First-principles data

crystal  symmetry  system  functional  result
AlN  -  -3.6% biaxial strain in the (10-10) plane, other dimensions held  DFT-r2SCAN  mean distance to the nearest neighbour 1.841 Å; shortest distance from N to its first shell of neighbours 1.841 Å; longest distance from N to its first shell of neighbours 1.852 Å
K2NiF4-type TiSr2O4  -  +4.5% shear strain between [100] and [001]  DFT-r2SCAN  mean distance to the nearest neighbour 2.110 Å; shortest distance from Ti to its first shell of neighbours 1.944 Å; longest distance from Ti to its first shell of neighbours 1.986 Å
Mo2Si  I4/mcm  +1.8% shear strain between [100] and [001]  DFT-r2SCAN  mean distance to the nearest neighbour 2.510 Å; shortest distance from Mo to its first shell of neighbours 2.535 Å; longest distance from Mo to its first shell of neighbours 3.162 Å
SnPdMg4  I422  on the lattice of Mg4PdAl  DFT-r2SCAN  mean distance to the nearest neighbour 2.769 Å; mean distance from the Sn site to its 10 nearest neighbours 2.804 Å
Ca4PbTe5  I4/mmm  +5.4% shear strain between [100] and [001]  DFT-HSE06  mean distance to the nearest neighbour 3.192 Å; shortest distance from Ca to its first shell of neighbours 3.181 Å; longest distance from Ca to its first shell of neighbours 3.226 Å
MgCd4S2Se3  R3m  on the lattice of MgZn4S2Se3  DFT-r2SCAN  mean distance to the nearest neighbour 2.416 Å; mean distance from the Cd site to its 4 nearest neighbours 2.455 Å
CuAcTeO6  P312  +3.6% shear strain between [11-20] and [0001]  DFT-HSE06  mean distance to the nearest neighbour 1.985 Å; shortest distance from O to its first shell of neighbours 1.915 Å; longest distance from O to its first shell of neighbours 1.989 Å
Ta3Ti  P4/nmm  on the lattice of TiV3  DFT-PBEsol  mean distance to the nearest neighbour 2.612 Å; mean distance from the Ta site to its first shell of neighbours 2.759 Å
Cs2TeO4  I4/mmm  on the lattice of Rb2TeO4  DFT-r2SCAN  mean distance to the nearest neighbour 2.177 Å; mean distance from the Cs site to its 9 nearest neighbours 2.966 Å
B-type Y2O3  -  +1.12% shear strain between [100] and [010]  DFT-r2SCAN  mean distance to the nearest neighbour 2.233 Å; shortest distance from Y to its first shell of neighbours 2.186 Å; longest distance from Y to its first shell of neighbours 2.710 Å
Lu4Ba3O9  R32  +3.6% shear strain between [11-20] and [1-100]  DFT-r2SCAN  mean distance to the nearest neighbour 2.264 Å; shortest distance from O to its first shell of neighbours 2.136 Å; longest distance from O to its first shell of neighbours 2.377 Å
Rb2GeF4Br2  I4/mmm  +2.25% biaxial strain in the (100) plane, other dimensions held  DFT-r2SCAN  mean distance to the nearest neighbour 2.197 Å; shortest distance from Rb to its first shell of neighbours 2.888 Å; longest distance from Rb to its first shell of neighbours 2.908 Å